melt-quenched amorphous InGaZnO4 (quench rate 3 K/ps), O atom (bonded to 2 In and 2 Ga; 2.75 Å from the defect) at interstitial H (charge -1; as H on metal; nearest metals Ga at 1.7 Å, Zn at 1.8 Å, Ga at 2.5 Å, In at 2.9 Å and In at 3.2 Å) by LAK on r²SCAN geometries (remark: such values missed their lab check; a learned potential made the glass; usually not the lowest form at this charge) => ¹⁷O C_Q -0.98 MHz